Simulation summary

Task: estimate the DFT (r2SCAN) result for NiO₆Ta₂ (space group P1̄, No. 2) (+2% equibiaxial strain in (001)) (remark: doubtful: the k-points may have missed a band edge, or a crossing of bands).
Answer: electron effective mass m* 3.50 mₑ

Q: What does DFT (PBEsol) give for BaO₆SrTi₂ (space group Pm, No. 6) (+0.8% equibiaxial strain in (100))?
A: The electron effective mass m* is 0.60 mₑ.

Q: What does DFT (r2SCAN) give for S₃SeSn₂ (space group Imm2, No. 44) ([100] axis strained uniaxially by +1.2%)?
A: The electron effective mass m* is 0.40 mₑ.

Task: estimate the r²SCAN+D3(BJ) result for perovskite CdCsF₃.
Answer: electron effective mass m* 0.42 mₑ

Task: estimate the mBJ result for LaLuNb₂O₈ (space group I4̄, No. 82).
Answer: electron effective mass m* 4.01 mₑ

Task: estimate the DFT (PBE) result for O₁₃Pb₄Sb₂Zr₂ (space group Imm2, No. 44) (9 GPa).
Answer: electron effective mass m* 0.35 mₑ

Q: What does DFT (PBEsol) give for Mg2Zn3O5 (space group Imm2)?
A: The electron effective mass m* is 0.24 mₑ.

Task: estimate the r²SCAN+rVV10 result for TeTiO4 (space group Cmmm).
Answer: electron effective mass m* 0.43 mₑ